Simulation summary

At the PBEsol level, Pd3Ag2Sn (space group Cmmm) shows a minimum optical phonon frequency ω_min at the Γ point (imaginary modes negative) of 89.82 cm^-1.